At the PBEsol on rescaled r2SCAN geometries level, an unsupported nanowire of diameter 1.35 nm with its axis along [110], made of CuAl<sub>2</sub> [I4/mcm] (longitudinal transport at 300 K, one 84-atom Al<sub>56</sub>Cu<sub>28</sub> unit per period) (remark: not checked against measurements; the k-mesh may miscount a channel) shows a ballistic conductance (Fermi level shifted by -0.2 eV) of 6.69 G₀, a ballistic conductance (Fermi level shifted by -0.1 eV) of 6.79 G₀, a ballistic conductance (Fermi level shifted by +0.1 eV) of 9.36 G₀ and a ballistic conductance (Fermi level shifted by +0.2 eV) of 7.35 G₀. At the transition-state theory on HSE06-D3(BJ)//r2SCAN+rVV10 level, the reaction [C4H9O3P]H* + Hf(OtBu)4 → [C4H9O3P]Hf(OtBu)3* + tBuOH (Hf(OtBu)4 = tetrakis(tert-butoxo)hafnium) at a full inhibitor layer of butylphosphonic acid (bound by BuPO3H2 + OH* → PC4H10O3* + H2O; 3.4 per nm²) on amorphous SiO2 with 4.1 OH per nm² (1.45 nm² cell, gas at 10 Pa) (remark: not checked against measurements; a chelated product may be lower; from a constrained structure, not a true saddle; one patch of a glass that a learned potential made; the slab has a lower form; the top may be a constrained point on the way into the layer; with estimated vibrations) shows a log10 of the reverse rate constant in s⁻¹ (250 °C) of 11.9. At the ωB97M(2)//PBE0-D3(BJ) level, gaseous [V(NCO)4]2 (remark: a ground state's spin is unsure) shows an energy of the broken-symmetry singlet relative to the triplet of 0.3 kJ/mol. At the DD-PBE0 on HSE06 geometries level, a vacancy of Ga in zinc-blende GaP [F-43m] (charge 0, spin 3/2, about Td symmetry) (remark: such values missed their lab check; not corrected for spin contamination; values under 150 MHz may be the supercell's) shows a zero-field splitting D (spin-spin part only) of 0.00 MHz and a size of the zero-field splitting E (spin-spin part only) of 0.00 MHz. According to r2SCAN, interstitial oxygen atom at a 90° Shockley partial dislocation in Ge [Fd-3m] (Burgers vector 1/6⟨112⟩, line along ⟨110⟩, glide plane (111), core structure: glide set, with the double-period reconstruction, one defect per 16.1 Å of line) has a distance from O to its nearest atom (at the core, charge 0) of 1.79 Å, a Löwdin charge of O (at the core, charge 0) of -0.73 e, a distance of its best site from the core's centre (charge 0) of 2.9 Å and an excess Voronoi volume of its best site in the clean core (charge 0) of 4.9 %. At the LDA level, HfO<sub>2</sub> in the tetragonal P42/nmc structure with Sr replacing 3.12% of the cations, charge-balanced by vacancies on 1.56% of the O sites (no applied stress, one SQS realization with cell contents Hf<sub>31</sub>SrO<sub>63</sub>) (remark: not checked against measurements; the tetragonal cell is distorted, and is tetragonal only on average) shows a shortest edge of the pseudocubic cell of 5.038 Å, a middle edge of the pseudocubic cell of 5.040 Å and a longest edge of the pseudocubic cell of 5.113 Å. According to RPBE//rev-vdW-DF2, the reaction Ti(N(CH3)2)* → Ti* + N(CH3)2* on Al-terminated γ-TiAl(110) (remark: this method puts whole depositions too far uphill) has a reaction energy (each species adsorbed separately) of 0.62 eV. According to r2SCAN with HSE06 band edges, a Na substitutional on Si in alpha-Si<sub>3</sub>N<sub>4</sub> [P31c] (at the 6c position, 4 × N at ⟨d⟩ = 1.74 Å) (remark: an unsure finite-size correction; the host's gap may be too narrow) has a transition level above valence band (-2/-3) of 3.38 eV and a transition level below conduction band (-2/-3) of 2.75 eV. According to r2SCAN+rVV10 on r2SCAN geometries, Co_i in amorphous Al<sub>2</sub>O<sub>3</sub> (electron chemical potential at midgap) (remark: not checked against measurements; a learned potential made the glass) has a most stable charge state of 2 e. At the r2SCAN+rVV10 level, the reaction B-N + NH3 → B-NH2 + H-N of one molecule with one B-N bond in amorphous SiBCN (hydrogen content 8 at.%, cell composition Si<sub>28</sub>B<sub>24</sub>N<sub>54</sub>C<sub>8</sub>H<sub>10</sub>) (attack on B bonded to 2 N and 1 C at one representative 1.45 Å bond, displacing N bonded to 1 B and 2 Si at 104° and 116° to the breaking bond) (remark: the glass is a bond-switching model; other bonds change too; this glass's gap and easiest reactions may be those of defects) shows a zero-point correction to the energy of the molecule beside the bond before it reacts (relative to the free gas and the empty glass) of 0.16 eV. At the PBEsol + Boltzmann transport with a constant mean free path level, AgCdSb [F-43m] (r²SCAN geometry) (remark: the same calculation in r2SCAN missed its lab check; without dispersion, so weakly bound layers or chains may lie too far apart; the mean Hall coefficient's sign depends on the scattering that is assumed) shows an ordinary weak-field Hall coefficient at 295 K (negative if electron-like) of 0.715 ×10⁻¹⁰ m³/C. According to ωB97M-V//PBE0-D3(BJ), the gas-phase reaction SnMe(OMe)3 → SnMe(OMe)2 + OMe (remark: not checked against measurements) has a bond dissociation enthalpy at 298 K of 319.2 kJ/mol, a Gibbs energy of reaction at 298 K and 1 bar of 263 kJ/mol, a Gibbs energy of reaction at 500 K and 1 bar of 223 kJ/mol and a Gibbs energy of reaction at 700 K and 1 bar of 185 kJ/mol. According to r2SCAN+rVV10, an antipolar Pbca ZrO<sub>2</sub> (011) slab in vacuum (8 cation layers) (top and bottom surfaces each with 6 H<sub>2</sub>O added per 74 Å², Miller indices of the 10.1 × 5.3 × 5.1 Å cell) (remark: not checked against measurements) has a mean cation Bader charge in cation layer 1 (counted from the surface, mean of both faces) of 2.69 e, a mean cation Bader charge in cation layer 2 (counted from the surface, mean of both faces) of 2.68 e, a mean cation Bader charge in cation layer 3 (counted from the surface, mean of both faces) of 2.68 e and a mean cation Bader charge in cation layer 4 (counted from the surface, mean of both faces) of 2.68 e. According to LC-ωPBE-D3(BJ)/SMD//B3LYP-D4, the cleavage of the Si–C bond in Si(OH)<sub>3</sub>-CH<sub>2</sub>SiH<sub>3</sub> (model cluster for SiC or SiCO) by aqueous F⁻ (no further explicit waters, etchant at 1 mol/L, associative path) (remark: this method missed its lab check; with so few waters the separated reactants lie too high, so the etchant seems too reactive) has a Gibbs energy of the reactant complex relative to the separated reactants (25 °C) of -31.8 kJ/mol, a Gibbs energy of the first transition state relative to the separated reactants (Si-F forms, 25 °C) of -2.8 kJ/mol, a Gibbs energy of the intermediate relative to the separated reactants (adduct, 25 °C) of -22.6 kJ/mol, a Gibbs energy of the second transition state relative to the separated reactants (Si-C breaks and H transfer, 25 °C) of 71.9 kJ/mol and a Gibbs energy of the product complex relative to the separated reactants (25 °C) of -94.4 kJ/mol. At the transition-state theory with Eckart tunneling on ωB97M-V//ωB97X-D3(BJ) level, the gas-phase reaction Si(CH3)3(N(CH3)2) + cyclo[NHSiH2NHSiH2] → Si(CH3)3(NHSiH2NHSiH2N(CH3)2) (second reactant: a molecular model of a silazane ring of two Si; surface modeled: silicon nitride) (remark: not checked against measurements; a structure keeps a stray imaginary mode) shows a log10 of the reaction probability per collision (100 °C, high-pressure limit) of -14.5, a log10 of the reaction probability per collision (200 °C, high-pressure limit) of -13.1, a log10 of the reaction probability per collision (300 °C, high-pressure limit) of -12.2 and a log10 of the reaction probability per collision (400 °C, high-pressure limit) of -11.5. According to r2SCAN on r2SCAN+rVV10 geometries, a C atom (in C4MoO4; bonded to O and Mo, and to Rh of the surface) of reacted Mo(CO)6 (split into C4MoO4 (on Rh) and 2 × CO (on Rh)) on clean Rh(111) (adsorbate coverage of 1.01 per nm²) (remark: other products may be lower) has a Bader charge of C (ground state) of 0.75 e, a Bader charge of C (with the core hole, counting its charge) of 0.08 e and an adsorbate's gain of Bader electrons with the core hole (which overstates the charge transfer) of 0.98.